| crystal | space group | system | theory | remark | result |
|---|---|---|---|---|---|
| zinc-blende GaAs | F-43m | Zn on Ga's site next to a vacancy of As, charge 0 | r2SCAN | the vacancy's electrons may be shared out unevenly | q_Bader(Ga) averaged over 2 atoms 2.9 Å from the defect center 0.44 e; q_Bader(As) averaged over 3 atoms 3.0 Å from the defect center -0.69 e; Q_Ga (Bader, single atom at r = 3.6 Å from the defect centre) 0.59 e; q_Bader(As) averaged over 2 atoms 4.0 Å from the defect center -0.64 e; q_Bader(As) averaged over 2 atoms 4.2 Å from the defect center -0.66 e; q_Bader(As) averaged over 2 atoms 4.3 Å from the defect center -0.66 e |
| wurtzite GaN | P63mc | Be on Ga's site next to Ge on Ga's site, charge 0 | r2SCAN | - | q_Bader(Ga) averaged over 2 atoms 3.5 Å from the defect center 1.61 e; Q_Ga (Bader, single atom at r = 3.9 Å from the defect centre) 1.61 e; q_Bader(Ga) averaged over 2 atoms 4.5 Å from the defect center 1.60 e; Q_N (Bader, single atom at r = 4.6 Å from the defect centre) -1.61 e; Q_Ga (Bader, single atom at r = 4.6 Å from the defect centre) 1.61 e |
| β-gallium oxide | - | N-on-O substitution adjacent to a Zr-on-Ga substitution (N(O)–Zr(Ga)), charge state 0, O site with 4 Ga neighbours at 1.87–2.07 Å and Ga site with 6 O neighbours at 1.94–2.07 Å | r2SCAN | - | Q_Ga (Bader, single atom at r = 2.6 Å from the defect centre) 1.84 e; Q_O (Bader, single atom at r = 3.0 Å from the defect centre) -1.31 e; q_Bader(O) averaged over 4 atoms 3.1 Å from the defect center -1.31 e; q_Bader(O) averaged over 2 atoms 3.8 Å from the defect center -1.30 e; Q_O (Bader, single atom at r = 4.0 Å from the defect centre) -1.30 e; Q_O (Bader, single atom at r = 4.1 Å from the defect centre) -1.30 e |
| Ga interstitial in a-Ta50C25N25 | - | largest interstitial voids as initial sites, relaxed, arithmetic mean over sites | r2SCAN | a learned potential made the glass | QTAIM charge of Ga at the equilibrium position 0.06 e; volume assigned to gallium at rest by Bader partitioning of the charge density 14.3 Å3; atomic magnetic moment of Ga at a local energy minimum 0 Bohr magnetons; distance from Ga to its nearest neighbor at rest 2.07 angstrom |